Calculated properties

A surface Ti atom (bonded to H and 8 Si; level with the adsorbate-free surface's top heavy atom) beside intact adsorbed trisilylamine on clean C54-TiSi2(001) (surface concentration Γ = 0.64 nm⁻²) was studied in PBEsol ΔSCF on r²SCAN+rVV10 geometries (remark: its lab check passed, but had no case like this; the thin slab distorts; the surface is metastable, as it has a lower form; its calibration, in a metal, may not carry over; at best metastable, as a reacted form is lower; a bond of the surface opens), where its Ti 2p3/2 core-level binding energy (CLBE, Fermi-level reference, aligned to one measured peak) equals 453.66 eV.
A Ti atom (bonded to 1 O at 1.92 Å, 4 N at 1.94 to 2.13 Å and 1 F at 2.33 Å; bonded to the added F; in the electrode's outer plane) at F on N's site (in the electrode's outer plane) in a stack of m-HfO2(010) with TiN(001) top and bottom electrodes and 3.7 additional O atoms per nm² was studied in LAK ΔSCF on r²SCAN geometries (remark: atoms' shifts narrowly missed their lab check; one small model of the interface), where its Ti 2p3/2 core-electron binding energy (CEBE) from the Fermi level, with one-line calibration to experiment equals 455.49 eV and its Ti 2p core-level shift relative to the mean binding energy inside the defect-free electrode equals 0.66 eV.
Within PBEsol ΔSCF on r²SCAN+rVV10 geometries, a surface Ti atom (bonded to 2 O and 3 N, and to O of the adsorbate; 1.1 Å below the adsorbate-free surface's top heavy atom; one of 2 alike) beside adsorbed atomic O on TiN(111), with a full layer of O in the places of the next N, and H on one O in three (coverage 1.08 per nm²) (remark: its lab check passed, but had no case like this; an idealized termination; its calibration, in a metal, may not carry over; a bond of the surface opens) is found to have a Ti 2p3/2 core-level binding energy (CLBE, Fermi-level reference, aligned to one measured peak) of 455.11 eV.
Within r²SCAN ΔSCF on r²SCAN+rVV10 geometries, chlorinated rutile TiO2(110), with 2.6 terminal Cl and 2.6 bridging Cl per nm² (remark: its lab check passed, but had no case like this; the substrate's Ti line converged slowly; its calibration, in a metal, may not carry over) is found to have a Ti 2p3/2 core-level binding energy of an interior atom about 6 Å below the surface (relative to vacuum, calibrated against one experimental peak) of 464.34 eV.